Simulation summary

compound & case & method & remark & result \\
\hline
the reaction Hf(CH3O)(MeCp)2(NH3)* → Hf(CH3O)(MeCp)2* + NH3* on Hf/N-terminated HfN(100) & - & RPBE//rev-vdW-DF2 & this method puts whole depositions too far uphill & reaction energy relative to isolated adsorbed species, without coadsorbate interactions -0.86 eV \\
amorphous oxide of Ga and Zn in the atomic ratio 1:5 & Zn atom (bonded to 4 O at 1.88 to 2.04 Å), no defects, quench #4 & r²SCAN with semicore states & such values missed their lab check; a learned potential made the glass & QCC C_Q for Zn-67 24.8 MHz \\
gaseous LaCl2(NEt2) & name: dichloro(diethylamido)lanthanum & ωB97X-D3(BJ) & - & ZPE 3.820 eV \\
a-InGaZnO4 (cooling rate 3 K/ps) & O atom (bonded to 1 In, 1 Ga and 2 Zn; 3.80 Å from the defect) at an O vacancy (charge 0; the missing O was bonded to 2 In and 1 Ga; nearest metals In at 1.4 Å, In at 2.3 Å, Ga at 2.4 Å, In at 3.1 Å and Zn at 3.2 Å) & DFT-r2SCAN & such values missed their lab check; a learned potential made the glass; the sign means little, as η is near 1 & NQCC C_Q for ¹⁷O 3.58 MHz; quadrupolar asymmetry 0.93 \\